amorphous InGaZnO4 (quenching rate = 3 K/ps) with one O atom replaced by F, 3-fold O site, pre-defect bonds to In of 2.06/2.09/2.10 Å by DD-PBE0 (remark: a learned potential made the glass; not checked against measurements; one site in one model) → Fermi level, counted upwards from the conduction band minimum, at which the ion takes two electrons and parts into a neutral O vacancy and a distant ion (charge +1) 0.07 eV